DFT results

Within PET-OMAD-S (machine-learned potential), CsPbBr2Cl (P4/mmm, no. 123) (remark: doubtful: the cell and its end members may not have kept one structure) is found to have a ΔE_mix vs. Pm-3m CsPbCl3 and Pm-3m CsPbBr3 of 1.228 meV/atom.